Computed values

- ScAl2Si in I-4m2, (100) surface, 3.9 Å film: HISS (remark: doubtful: it includes the strain energy of another functional's geometry) surface energy per unit area 1.3 J m⁻²
- rock-salt indium(III) arsenide in Fm-3m, No. 225, point defect Bi_As, sublattice concentration 1/16: GGA-PBEsol (remark: doubtful) electronic density of states near the Fermi level (within about 0.4 eV) 0.536 states/eV per atom